Cu(P(CH3)3)Cp adsorbed on Al-terminated θ-CuAl2(001) precovered with 3.3 (Cp) per nm², 1.83 nm² cell by rev-vdW-DF2 (remark: the search may have missed a lower arrangement of the layer) → net QTAIM charge on the adsorbate 0.01 e, adsorption-induced work function change -0.18 eV, highest adsorbate normal-mode frequency (harmonic approximation) 3149 1/cm
reaction Hf(CH3)2Cp2* + H* → Hf(CH3)Cp2* + CH4* on Hf/N-terminated HfN(100) by r2SCAN+rVV10//rev-vdW-DF2 (remark: the same calculation in rev-vdW-DF2 missed its lab check; an adsorbed state has a lower form, perhaps behind a barrier; further bonds break past the saddle) → activation energy relative to the separately adsorbed reactants 1.92 eV
titanium impurity diffusion along the Σ7 [-111](321) STGB of FCC rhodium by PBEsol (remark: the same calculation in r2SCAN missed its lab check) → segregation energy relative to the most stable site in bulk Rh (negative = favourable) -0.08 eV
reaction MoO2(acac)2* → MoO2(CH3C(O)CC(CH3)O)(acac)* + H* on Mo(110) precovered with 4.6 H per nm², 1.75 nm² cell, acac: acetylacetonate by r2SCAN+rVV10//rev-vdW-DF2 (remark: the same calculation in rev-vdW-DF2 missed its lab check on clean surfaces' barriers) → transition-state energy relative to the gas-phase reactant -5.86 eV, ΔΔE_TS (covered − clean, each vs. gas phase) 0.12 eV
first transition state in the aqueous cleavage of the Si-Br bond of Si(SiH3)3-Br (a cluster model of silicon after a halogen's etch) by HF2⁻, 6 further explicit waters, etchant at 1 mol/L, associative path; at this point: Si-F forms by ωB97M-V/SMD//B3LYP-D4 → Wiberg bond index of the Si–Br bond to the leaving group 0.71, intrinsic atomic orbital (IAO) charge on the Si center 0.19 e, charge of the departing Br atom in the intrinsic atomic orbital basis -0.43 e, Wiberg bond order of the Si–F bond being formed 0.11
gaseous Ag(O2CH), name: (formato)silver by binary-encounter-Bethe (BEB) theory on G0W0 levels//ωB97X-D3(BJ) (remark: not checked against measurements) → maximum total electron-impact ionization cross section 11.3 Å², E(σ_max) for electron-impact ionization 90 eV
monoclinic ZrO2 in P21/c, Ta-Sc pair (Ta_Zr–Sc_Zr), charge +1, spin 1/2, about C1 symmetry, nucleus: Ta with 7 O at 1.94 to 2.22 Å, part of the defect, 4.83 Å from the atom with the most spin by HSE06 → spin density integrated over the atom's Voronoi cell 0.000 electrons
amorphous Ga-Zn oxide (Ga:Zn = 2:1), O atom (bonded to 2 Ga and 1 Zn at 1.83 to 1.93 Å) (the lower in coupling of 2 such), defect-free, quenched sample 8 by r2SCAN with semicore states (remark: such values missed their lab check; a learned potential made the glass) → electric quadrupole coupling constant C_Q of the O-17 nucleus 4.73 MHz
alpha-quartz SiO2, vacancy-C pair (V_O–C_Si), net magnetization 0 μB (q = -2), 1 μB (q = -3), metastable geometry for q = -2 by r²SCAN (remark: it has rearranged away from the named sites; an unsure charge correction; one vibration describes it poorly; from an extrapolated curve; such barriers missed their lab check, and real ones can be far lower) → electron capture barrier from Marcus theory (initial charge state -2) 0.61 eV
AlN in P63mc, ordered substitutional alloy with Y occupying 1/4 of the Al sites, wurtzite, charge-neutral Al3YN4 cell, space group P3m1, Y occupying entire (0001) planes, (10-10)[-12-10] shear with all other stress components relaxed by HSE06 on r2SCAN geometries (remark: not checked against measurements; the cell distorts with no load, and only one orientation of that was followed; a plane has slipped, so the cell is no longer wurtzite; earlier instabilities weren't tested) → ideal shear strength τ_max (estimated at the strain where the r2SCAN stress peaks) 14.4 GPa
cubic Y2O3 in Ia-3, Ca on Y's site next to Ca on Y's site, in its lowest form at each charge by r²SCAN (remark: the pair may not be bound; not checked against measurements) → (0/-2) level relative to the valence band maximum 0.28 eV, dε(0/-2)/dP, referenced to the VBM -1 meV/GPa, pressure coefficient of the (0/-2) transition level relative to the conduction band, as depth below the CBM 29 meV/GPa
a-In-Zn-O (cation ratio In:Zn = 1:5), Zn atom (bonded to 4 O; to 5 O without the defect; 3.66 Å from the defect) at an O vacancy (charge +2; the missing O was bonded to 2 In and 2 Zn; nearest metals In at 2.2 Å, Zn at 2.2 Å, In at 2.4 Å, Zn at 2.5 Å and Zn at 3.2 Å) by LAK on r2SCAN geometries (remark: such values missed their lab check; a learned potential made the glass; the structure isn't a minimum in HSE06) → C_Q (e²qQ/h) of ⁶⁷Zn 22.1 MHz
HfZrO4 in Pc, W-La pair (W_Hf–La_Zr), polar orthorhombic phase, Hf and Zr in alternate (001) planes, charge 0, spin 1/2, about C1 symmetry, nucleus: La with 8 O at 2.29 to 2.89 Å, part of the defect, 3.74 Å from the atom with the most spin by DD-PBE0 on HSE06 geometries → spin density integrated over the atom's Voronoi cell 0.001 electrons
rutile TiO2 in P42/mnm, Pd on Ti's site, net spin 1 μB at charge -1 and 2 μB at charge -2 by HSE06 (remark: a lower electronic state was found; depends on the cell's size; such values missed their lab check) → Franck–Condon shift dFC in charge state -1, from the geometry of charge state -2 1.16 eV, HR factor, q = -1, starting at the q = -2 geometry 25, effective phonon frequency ħΩ for charge state -1 in the -1/-2 configuration coordinate diagram 41 meV, Franck–Condon shift dFC in charge state -2, from the geometry of charge state -1 1.17 eV, HR factor, q = -2, starting at the q = -1 geometry 26, effective phonon frequency ħΩ for charge state -2 in the -1/-2 configuration coordinate diagram 39 meV
a 4-atom Pt cluster on monolayer 1T-PtSe2, unreacted with the surface by r2SCAN+rVV10 (remark: this method missed its lab check; rests on an intact structure that is metastable against reacting with the surface) → relative energy of the upright or heaped isomer with respect to the flat-lying isomer -0.70 eV
amorphous mixed oxide of indium, gallium and zinc in the atomic proportions 1:3:6, O atom (bonded to 2 Ga and 1 Zn; 2.96 Å from the defect) at interstitial H (charge -1; as H on metal; nearest metals Zn at 1.6 Å, Zn at 1.8 Å, Zn at 2.6 Å, Ga at 2.9 Å and Ga at 3.4 Å) by r²SCAN (remark: such values missed their lab check; a learned potential made the glass; usually not the lowest form at this charge; includes a lasting rearrangement of the glass; the sign means little, as η is near 1) → electric quadrupole coupling constant C_Q of the O-17 nucleus 3.95 MHz, quadrupolar asymmetry parameter ηQ 0.96
a-Ga-Zn-O (cation ratio Ga:Zn = 5:1), O atom (bonded to 3 Ga at 1.90 to 1.96 Å), melt-quench model no. 3, without defects by LAK on r2SCAN geometries (remark: such values missed their lab check; a learned potential made the glass) → electric quadrupole coupling constant C_Q of the O-17 nucleus -4.56 MHz
polar orthorhombic HfO2 in Pca21, N substituting for O (N_O), on O bonded to 3 Hf at 2.10 Å on average, magnetization 1 μB per cell at charge +2 and 0 μB per cell at charge +1, not the lowest-energy form at charge +2 by HISS (remark: this method missed its lab check) → (+2/+1) level relative to the valence band maximum 2.11 eV, (+2/+1) level's depth below the conduction band minimum 4.86 eV
the aqueous conversion of [AsO2(H3SiO4)2]⁻ (tetrahedral, singlet, ligand bound by 2 O, protonated at O ×6) to [AsO(H3SiO4)2(OH)2]⁻ (trigonal bipyramidal, singlet, ligand bound by 2 O, protonated at O ×6), balanced by liquid water; ligand, in any protonation state: silicate by ωB97M-V/SMD//B3LYP-D4 with no outer waters (remark: not checked against measurements) → standard Gibbs free energy change at 25 °C 25.8 kJ mol⁻¹
amorphous mixed oxide of indium, gallium and zinc in the atomic proportions 2:1:3, O atom (bonded to 2 In, 1 Ga and 1 Zn; 3.66 Å from the defect) at interstitial H (charge -1; as H on metal; nearest metals Zn at 1.7 Å, Zn at 1.9 Å, Zn at 2.5 Å, Zn at 2.8 Å and Zn at 3.1 Å) by r²SCAN (remark: not checked against measurements; a learned potential made the glass; usually not the lowest form at this charge; includes a lasting rearrangement of the glass; without the cell's charged background, about 0.2 eV higher per unit of positive charge; with the core hole its sign may differ) → initial-state contribution to the O 1s binding energy shift from the average over O atoms in the defect-free film -0.08 eV, initial-state O 1s core-level binding energy shift relative to the same atom in the defect-free structure -0.13 eV
YCoGe2 in Cmcm by r²SCAN (remark: not checked against measurements) → aa component of the squared intraband plasma frequency, (ħω_p,aa)² 24.9 eV², bb component of the squared intraband plasma frequency, (ħω_p,bb)² 7.88 eV², cc component of the squared intraband plasma frequency, (ħω_p,cc)² 32.2 eV²
MoI4(ads) → MoI3(ads) + I(ads) on Si-terminated tetragonal MoSi2(112), N(CH3)2-precovered at 4.0 nm⁻², in-plane cell area 1.24 nm² by harmonic transition-state theory on optB88-vdW//rev-vdW-DF2 (remark: the same calculation in rev-vdW-DF2 missed its lab check on clean surfaces' barriers; it may split as it lands; the saddle has no imaginary mode on a rigid slab; the layer rearranges into a higher form than its reference, and a lower one may exist; may be too fast, as any rise to the separated fragments isn't counted) → log₁₀ of the forward rate constant kf (s⁻¹) at 200 °C 1.6, log₁₀ of the forward rate constant kf (s⁻¹) at 300 °C 3.4, log₁₀ of the forward rate constant kf (s⁻¹) at 400 °C 4.7
clean Al(111) surface after addition of 3.6 Cl/nm², recoil ejection of AlCl from the surface, kick along the outward normal to the group fragment of 1 Al and 1 Cl as a whole with ligands that it shared with its neighbours, which has 8 Al-Al and 1 Cl-Al bonds to the surface and whose Al lies 3.55 Å below the highest atom, 0.83 nm² cell at 0 K, one trajectory after a recoil of 4.001 eV by r2SCAN molecular dynamics → kinetic energy of the fragment of 1 Al and 1 Cl along the normal (at 159.52 fs) 0.57 eV, kinetic energy of the fragment of 1 Al and 1 Cl along the normal (at 198.48 fs) 0.44 eV, kinetic energy of the fragment of 1 Al and 1 Cl along the normal (at 245.23 fs) 0.38 eV, kinetic energy of the fragment of 1 Al and 1 Cl along the normal (at 288.08 fs) 0.44 eV
reaction Co(Me-amd)* + H* → Co* + HMe-amd* on Co/Si-terminated CoSi2(110), HMe-amd: N,N'-dimethylacetamidine, Me-amd: N,N'-dimethylacetamidinate by r2SCAN+rVV10//rev-vdW-DF2 (remark: this method puts whole depositions too far uphill) → ΔEr (each adsorbed species calculated separately) -0.13 eV